r²SCAN+rVV10 run on alpha-ZrNI (Pmmn, orthorhombic) finished: atomic volume = 24.3 Å³/atom
r2SCAN run on Zn4P5I (I-4, tetragonal) finished: total magnetic moment per atom = 0.00 μB per atom
r2SCAN run on orthorhombic BeSiN2 (Pna21) finished: ΔHf = -1.40 eV/atom
PBEsol, harmonic run on TbFeN2 (P4/mmm, tetragonal) finished: lowest zone-centre optic phonon wavenumber calculated with PBEsol (negative when imaginary) = 159 cm⁻¹, highest Γ-point phonon frequency without LO-TO splitting (PBEsol) = 651 cm⁻¹, PBEsol frequency of the softest cell-doubling mode (negative values denote imaginary modes) = 64 cm⁻¹, GGA-PBEsol frequency of the leading phonon instability (negative, 0 if absent) = 0 cm⁻¹, highest phonon frequency calculated with PBEsol = 843 cm⁻¹, PBEsol mean phonon frequency ⟨ω⟩ = 338 cm⁻¹